| crystal | space group | case | functional | result |
|---|---|---|---|---|
| orthorhombic CsWNSe$_2$ | Pbcm, #57 | Se vacancy | the study of a defect in HSE06 (with r2SCAN+rVV10's lattice and size correction) | donor level below the CBM (HSE06) 0.44 eV; ΔE between deepest V$_{anion}$ level and nearest band edge (HSE06) 0.44 eV |
| monoclinic RbScAl$_4$CTeSe$_5$ | Cm, #8 | B replacing C | the study of a defect in HSE06 (with r2SCAN+rVV10's lattice and size correction) | donor level below the CBM (HSE06) 1.87 eV; E$_A$ − E$_{VBM}$ of the defect (HSE06) 0.45 eV; HSE06 energy separation between the deepest defect level and the nearest band edge 0.45 eV |
| trigonal Mg$_3$W$_4$Se$_4$S$_4$Cl$_6$ | P3, #143 | Cl vacancy | the study of a defect in HSE06 (with r2SCAN+rVV10's lattice and size correction) | donor level below the CBM (HSE06) 0.45 eV; E$_A$ − E$_{VBM}$ of the defect (HSE06) 2.06 eV; ΔE between deepest V$_{anion}$ level and nearest band edge (HSE06) 0.45 eV |
| wurtzite MgTe | P63mc | Sb on Te's site | the study of a defect in HSE06 (with r2SCAN+rVV10's lattice and size correction) | donor level below the CBM (HSE06) 2.59 eV; E$_A$ − E$_{VBM}$ of the defect (HSE06) 1.10 eV; HSE06 energy separation between the deepest defect level and the nearest band edge 1.10 eV |